First-principles data

RPBE gives AlGa2P3 (Cm) (remark: doubtful: it includes the strain energy of another functional's geometry) an energy measured from that of the Cmc21 ordering with an unlike-pair fraction of 44% of -0.092 meV per atom.